cubic gallium arsenide, point defect Ga_As, charge -1, spin 1/2, about C3v symmetry, nucleus: As with 4 Ga at 2.45 to 2.46 Å, 4.1 Å from the atom with the most spin, mean of 3 alike; HSE06 (remark: the isotropic part lacks core polarization; in a test radical the isotropic part was over 25% off the all-electron value); principal ⁷⁵As hyperfine value (smallest in size) 19.1 MHz; principal ⁷⁵As hyperfine value (middle in size) 22.1 MHz; principal ⁷⁵As hyperfine value (largest in size) 70.8 MHz